At the r2SCAN+rVV10 level, β-KrF₂ (P4₂/mnm) shows a density of 3.51 g/cm³, an energy above competing phases of 19 meV/atom and a cohesive energy of 0.73 eV/atom. As measured, KrF2 (solid) has a density of 3.3 g/cm³.
According to r2SCAN, Al₃NbO₆ (P1) has a volume of 9.9 Å³/atom.
At the PBEsol level, Ti4Mn6GeSi (P-3m1) shows a bulk modulus of 222 GPa.
According to r2SCAN+rVV10, NiBSb2 (P-4m2) has an energy of formation of -0.07 eV/atom.
According to r2SCAN+U+rVV10, Hg₂MnF₆ (C2/c) has a largest atomic moment of 4.20 μB, a magnetisation of 0.00 T and a lead of parallel spins over the best other order of -3 meV per magnetic atom.
At the HSE06 fit to orders level, NiFeHTeO₆ (P2₁) (transition: Néel) shows a mean-field Néel temperature by the fit to orders in HSE06 of 277 K, a Curie-Weiss temperature by the fit to orders in HSE06 of -255 K, a magnon bandwidth by the fit to orders in HSE06 of 30 meV and a magnon speed by the fit to orders in HSE06 of 7.7 km/s.
At the r2SCAN+rVV10 level, Li₁₁MgFe₁₂Se₁₂S₁₂ (C2) shows a largest atomic moment of 3.44 μB, a magnetisation of 0.01 T, a size of the spin polarisation at Fermi level of 37 % and a lead of parallel spins over the best other order of -414 meV per magnetic atom.
According to r2SCAN, TaVC₂ (R-3m) (ISPIN = 1) has a volume of 10.1 Å³/atom.
At the r2SCAN+U level, ZnSc₂GeO₆ (P-1) shows a density of 4.84 g/cm³.
According to diffusion Monte Carlo on cohesion (with LDA's fixed nodes, against r2SCAN+rVV10), AlSbO₄ (P-42₁m) has a correction by diffusion Monte Carlo to the cohesive energy of -0.03 eV per atom.
According to r2SCAN+rVV10, TeS₇ (P2₁/c) has a bulk modulus of 9 GPa.
According to r2SCAN+rVV10, W₄Sb₂Se₁₁ (P1) has a volume of 25.4 Å³/atom.